Computed values

wurtzite CdTe (P63mc), +2.4% shear strain between [11-20] and [1-100] by HSE06 -> nearest-neighbor distance averaged over all atoms 2.836 Å, shortest Te–X distance (X in the first shell) 2.836 Å, maximum distance from Te to its first-shell neighbors 2.847 Å
YPd2Mg3 (P6/mmm, hexagonal), on the lattice of YNi2Mg3 by r²SCAN -> nearest-neighbor distance averaged over all atoms 2.715 Å, mean distance d_avg of the 6 nearest atoms from the Pd site 2.613 Å
MoRuSi (P-6m2), on the lattice of MoRuGe by r²SCAN -> nearest-neighbor distance averaged over all atoms 2.566 Å, mean distance d_avg of the 3 nearest atoms from the Si site 2.442 Å
Ca5PdCu4 (P4/mmm, tetragonal), on the lattice of Ca5PdAg4 by r²SCAN -> nearest-neighbor distance averaged over all atoms 3.149 Å, Cu-site bond distance averaged over the first neighbor shell 3.302 Å